Calculated properties

* CdZnO2 (space group Cm), -4.5% biaxial strain in the (001) plane: MACE-MPA-0 (machine-learned potential) average volume per atom 14.0 Å³ per atom
* trigonal MoNbS3Se (space group P3m1), at 1.5 GPa: optB88-vdW average volume per atom 19.1 Å³ per atom
* alpha-tin: r²SCAN (remark: doubtful) electronic density of states near the Fermi level (within about 0.2 eV) 0.029 states/eV per atom
* trigonal AlGaN2 (space group P3m1), +2% uniaxial strain along [0001], other dimensions held: MS2 electron effective mass 0.22 mₑ
* trigonal Cd2S2SeZn (space group P3m1): PET-OMat-S (machine-learned potential) average volume per atom 25.3 Å³ per atom
* rhombohedral B3N5Sb2 (space group R3m), +1% uniaxial strain along [0001]: GGA-PBEsol a-axis lattice constant 2.837 Å, unit-cell edge length c 41.03 Å, theoretical density 6.027 g cm⁻³, average nearest-neighbor distance 1.726 Å, shortest B–X distance (X in the first shell) 1.504 Å, distance from B to its farthest first-shell neighbor 1.716 Å
* monoclinic SiSn (space group C2/c), +1% biaxial strain in the (001) plane: GFN1-xTB (tight binding) (remark: without LO-TO splitting) highest phonon wavenumber at q = 0 (without LO–TO splitting) 508 cm⁻¹
* trigonal Co2PdSi6 (space group P-3m1): MACE-MPA-0 (machine-learned potential) Hill-averaged shear modulus G_H 51.36 GPa, E_Hill 140.3 GPa, stiffness matrix element C11 249.2 GPa, stiffness matrix element C12 132.9 GPa, stiffness matrix element C13 141.2 GPa, stiffness matrix element C33 246.2 GPa
* monoclinic N6NbTa5 (space group Cm), +2% uniaxial strain along [100]: GGA-PBEsol (remark: doubtful) electronic density of states near the Fermi level (within about 0.4 eV) 0.116 states/eV per atom
* cubic perovskite rubidium manganese fluoride, on the lattice of KMnF3: GGA-PBEsol average nearest-neighbor distance 2.253 Å, average Rb-site bond length (12 nearest neighbors) 2.942 Å
* Cd2STe (space group P3m1), +4.5% biaxial strain in the (0001) plane: MACE-MPA-0 (machine-learned potential) energy relative to the unstrained structure 24.27 meV/atom, average in-plane stress (tensile positive) 2.589 GPa
* rhombohedral PbS2Zn (space group R-3m): GGA-PBEsol theoretical density 6.891 g cm⁻³, average nearest-neighbor distance 2.651 Å, a-axis lattice constant 3.818 Å, unit-cell edge length c 19.28 Å, average Zn-site bond length (6 nearest neighbors) 2.564 Å